DFT results

Ga3In2P2Sb3 (Cm, #8), (0 1 0) surface, 8.5 Å thick | HISS+SOC | calculated band gap E_g: 1.67 eV
La4BBrCl4 (C2/m), (010) surface, 8.2 Å film | r2SCAN | calculated band gap E_g: 0.00 eV
Cd2SeTe (P-4m2, #115) | WC | calculated band gap E_g: 0.31 eV
AgIn2Te3I (Cm) | HSE06 | calculated band gap E_g: 1.26 eV
Hf2Ta2C3 (R3m), (11-20) surface, 8.0 Å film | HSE06 | calculated band gap E_g: 0.00 eV
Pd4Sc2Zn3 (C2/m, #12) | vdW-DF2 | calculated band gap E_g: 0.00 eV
CaIrO4 (P21/c, #14), (0 1 0) surface, 10.3 Å thick | r2SCAN (remark: doubtful: the gap is so narrow that the bands may be crossed or inverted) | calculated band gap E_g: 0.05 eV
AuMg2Rh (P4/mmm, #123), (1 1 0) surface, 11.4 Å thick | HISS+SOC | calculated band gap E_g: 0.00 eV
YBi3O4Se2 (Amm2) | LDA | calculated band gap E_g: 1.30 eV
Al3GaInSb5 (Cm, #8) | MGGAC | calculated band gap E_g: 1.63 eV
Ir4NiRh4 (I4/mmm, #139) | HSE12s | calculated band gap E_g: 0.00 eV
La8Sb3As2S3 (C2/m) | r2SCAN | calculated band gap E_g: 0.00 eV
As2Ca2Ra (P-3m1, #164), (11-20) surface, 12.2 Å thick | HISS+SOC | calculated band gap E_g: 1.59 eV
As2Ga3In2Sb3 (Imm2, #44), (1 0 0) surface, 8.6 Å thick | HSE06 | calculated band gap E_g: 1.00 eV
InLuO3 (Pnma, #62) | r²SCAN+D4 | calculated band gap E_g: 3.27 eV
Na6AsPS8 (Pm) | r²SCANh | calculated band gap E_g: 3.31 eV
In3La5 (I4/mcm, #140), (1 0 1) surface, 11.0 Å thick | PBEsol | calculated band gap E_g: 0.00 eV
wurtzite LiBr (P63mc) | HSE06 | calculated band gap E_g: 6.04 eV [expt.: LiBr (NaCl structure, Fm-3m): band gap = 7.95 eV]
PRuSr (P4/nmm, #129) | HSE06 | calculated band gap E_g: 0.00 eV
Ce2N2Se (P-3m1, #164), (10-11) surface, 15.1 Å thick | r2SCAN | calculated band gap E_g: 1.09 eV
Ga4Mg2Y (C2/c, #15) | HSE06 | calculated band gap E_g: 0.00 eV
AsBaSb (P21/m, #11) | HSE06 | calculated band gap E_g: 0.00 eV
MgY2Ni9 (R3m) | PBEsol+DMFT | calculated band gap E_g: 0.00 eV
Pb5Se4Te (Immm, #71), (0 1 0) surface, 9.3 Å thick | BEEF-vdW | calculated band gap E_g: 0.80 eV
ScTaS4 (P2/m), sheet, 3 layers | sX-LDA | calculated band gap E_g: 0.33 eV
Rb2Se4Sn2Sr (C2/m, #12) | HSE06 | calculated band gap E_g: 1.18 eV
PbSe2Sn3Te2 (Cmmm, #65) | HSE06 | calculated band gap E_g: 0.25 eV
K4MgCdSn2 (P-6m2), (11-20) surface, 13.0 Å film | HSE06 | calculated band gap E_g: 0.21 eV
CuTa2O6 (P-1), (100) surface, 3.6 Å film | r2SCAN (remark: not the ground state) | calculated band gap E_g: 1.11 eV [expt.: bulk CuTa2O6 (phase not stated): band gap = 2.4 eV]
full-Heusler AuBiSr2, (1 1 0) surface, 11.1 Å thick | HSE06 | calculated band gap E_g: 0.54 eV
Ag2CuIn4 (C2/m, #12), (0 0 1) surface, 10.5 Å thick | r2SCAN | calculated band gap E_g: 0.00 eV
AlAuS2 (P2/c, #13), (1 1 0) surface, 6.3 Å thick | HSE06 | calculated band gap E_g: 3.52 eV